First-principles data

## Cu_Ga point defect close to the interface of amorphous Al₂O₃ on amorphous InGa₃Zn₂O₈, site in the amorphous InGa₃Zn₂O₈ film, 0.4 Å off interface 1, CN = 4 (O)
HISS results
remark: one site in one model; a metastable level in HSE06
transition level above valence band of amorphous InGa3Zn2O8 (0/-1): 1.50 eV

## N_O point defect close to the interface of amorphous HfO₂ on amorphous InGa₃Zn₂O₈, distance from interface 1 into the amorphous InGa₃Zn₂O₈: 0.6 Å
TASK results
remark: one site in one model; the glass itself may hold the carrier; includes a wider rearrangement of the stack; the same calculation in HSE06 missed its lab check
transition level above valence band of amorphous InGa3Zn2O8 (+2/+1): 1.97 eV
transition level above valence band of amorphous InGa3Zn2O8 (+1/-1): 1.78 eV